1. zinc-blende GaAs (F-43m), Se on As's site next to a vacancy of Ga, charge 0, spin 1, about Cs symmetry, nucleus: As with 3 Ga at 2.44 to 2.47 Å, 3.63 Å from the atom with the most spin: DFT-HSE06 (remark: the ground state is unsure) ⁷⁵As nuclear quadrupole coupling constant 42.0 MHz, asymmetry parameter η 0.70, Voronoi spin population of the atom 0.246 electrons, net s-electron spin within the atom's projector augmented-wave sphere 0.023 electrons, site-projected net spin of p character (PAW sphere) 0.121 electrons, d-projected spin magnetization within the atom's PAW sphere 0.001 electrons